{"formula": "Si", "case": "S_Si–Oᵢ, charge +1, spin 1/2, about C1 symmetry, nucleus: S with 3 Si at 2.26 to 2.36 Å, part of the defect, 2.93 Å from the atom with the most spin", "xc": "r2SCAN on HSE06 geometries", "CQ(³³S) [MHz]": 14.4, "Voronoi atomic spin population ρ [electrons]": 0.058}
{"formula": "amorphous TiO₂ with 4.1 OH/nm²", "case": "reaction [C6H6N]* + Ru(tmm)(CO)3 → [C6H6N]Ru(tmm)(CO)2* + CO (Ru(tmm)(CO)3 = tricarbonyl(trimethylenemethane)ruthenium) at a full inhibitor layer of aniline (bound by aniline + OH* → C6H6N* + H2O; 2.7 per nm²), in-plane cell area 1.46 nm²", "xc": "rev-vdW-DF2//r2SCAN+rVV10", "remark": "not checked against measurements; one patch of a glass that a learned potential made", "energy of the adsorbed products relative to the separated reactants [eV]": 0.12}